First-principles data

crystal; symmetry; functional; atomic volume [Å3/atom]
rhombohedral O12ReY6; R-3, rhombohedral; r2SCAN meta-GGA; 13.5